Computed values

| Formula | Case | Method | Remark | Result |
|---|---|---|---|---|
| amorphous In-Ga-Zn oxide (In:Ga:Zn = 1:1:2) | H atom (neighbours Zn at 1.67 Å (which has 3 O), Zn at 1.68 Å (4 O); nearest O at 2.91 and 2.95 Å) at an O vacancy holding one H (charge 0; as H on metal; the missing O was bonded to 1 In and 2 Zn; nearest metals Zn at 1.8 Å, Zn at 2.2 Å, Zn at 2.8 Å, In at 3.0 Å and Zn at 3.3 Å) | r²SCAN | a learned potential made the glass; it may ionize in a larger cell; this form is never the stable one in HSE06 | s contribution to the local spin moment in the PAW sphere 0.008 electrons |
| low-density amorphous structure of InGaZnO4 at 4.75 grams per cubic centimetre | In atom (neighbours O at 1.99, 2.03, 2.07 and 2.15 Å; nearest metal Ga at 2.90 Å; 4.58 Å from the defect) at an O vacancy (charge +1; the missing O was bonded to 1 In, 1 Ga and 1 Zn; nearest metals Zn at 1.9 Å, In at 2.1 Å, Ga at 2.1 Å, Ga at 3.1 Å and Zn at 3.7 Å) | HSE06 on r2SCAN geometries | a learned potential made the glass; this form is never the stable one in HSE06 | s contribution to the local spin moment in the PAW sphere 0.001 electrons; p-projected spin density integrated over the atomic PAW sphere 0.001 electrons; d spin density integrated over the atom's PAW sphere 0.001 electrons |
| amorphous Ga-Zn oxide (Ga:Zn = 5:1) | Ga atom (neighbours O at 1.81, 1.84, 1.85 and 1.91 Å; H at 2.04 Å; nearest metal Zn at 3.04 Å; 2.04 Å from the defect) at interstitial H (charge 0; as H on metal; nearest metals Ga at 2.0 Å, Ga at 2.1 Å, Ga at 2.3 Å, Ga at 2.5 Å and Ga at 3.0 Å) | r²SCAN | a learned potential made the glass; this form is never the stable one in HSE06 | s contribution to the local spin moment in the PAW sphere -0.007 electrons; p-projected spin density integrated over the atomic PAW sphere -0.006 electrons; d spin density integrated over the atom's PAW sphere 0.010 electrons |
| am-Ga2O3 | Ga atom (neighbours O at 1.85, 1.87 and 1.91 Å; nearest metal Ga at 2.93 Å; 1.68 Å from the defect) with the most spin in its sphere at an O vacancy (charge +1; the missing O was bonded to 3 Ga; nearest metals Ga at 1.7 Å, Ga at 2.1 Å, Ga at 2.4 Å, Ga at 2.6 Å and Ga at 3.3 Å) | r²SCAN | a learned potential made the glass; this form is never the stable one in HSE06 | s contribution to the local spin moment in the PAW sphere 0.148 electrons; p-projected spin density integrated over the atomic PAW sphere 0.128 electrons; d spin density integrated over the atom's PAW sphere 0.004 electrons |
| amorphous In-Ga oxide (In:Ga = 1:5) | Ga atom (neighbours O at 1.88, 1.93, 1.93, 1.97 and 2.10 Å; nearest metal In at 3.11 Å; 7.08 Å from the defect) at an O vacancy holding one H (charge 0; as H on metal; the missing O was bonded to 3 Ga; nearest metals Ga at 1.8 Å, Ga at 1.8 Å, Ga at 2.4 Å, Ga at 3.4 Å and Ga at 3.5 Å) | r²SCAN | a learned potential made the glass; this form is never the stable one in HSE06 | s contribution to the local spin moment in the PAW sphere 0.002 electrons; p-projected spin density integrated over the atomic PAW sphere 0.001 electrons; d spin density integrated over the atom's PAW sphere 0.001 electrons |
| In-Ga-Zn oxide (amorphous, 3:1:1 metal atomic ratio) | In atom (neighbours O at 2.01, 2.04, 2.12, 2.23 and 2.31 Å; nearest metal In at 3.27 Å; 2.28 Å from the defect) at an O vacancy (charge +1; the missing O was bonded to 3 In; nearest metals In at 2.0 Å, In at 2.1 Å, In at 2.3 Å, In at 3.3 Å and Ga at 3.6 Å) | HSE06 on r2SCAN geometries | a learned potential made the glass; it may ionize in a larger cell; this form is never the stable one in HSE06 | s contribution to the local spin moment in the PAW sphere 0.006 electrons; p-projected spin density integrated over the atomic PAW sphere 0.003 electrons; d spin density integrated over the atom's PAW sphere 0.003 electrons |
| In-Ga-Zn oxide (amorphous, 1:3:2 metal atomic ratio) | Zn atom (neighbours O at 1.89, 1.90, 2.12 and 2.19 Å; nearest metal Ga at 2.87 Å; 3.87 Å from the defect) at an O vacancy (charge +1; the missing O was bonded to 2 Ga and 1 Zn; nearest metals Ga at 1.9 Å, Ga at 1.9 Å, Zn at 2.8 Å, Ga at 3.2 Å and Ga at 3.3 Å) | r²SCAN | a learned potential made the glass; this form is never the stable one in HSE06 | s contribution to the local spin moment in the PAW sphere -0.001 electrons; p-projected spin density integrated over the atomic PAW sphere -0.001 electrons; d spin density integrated over the atom's PAW sphere 0.001 electrons |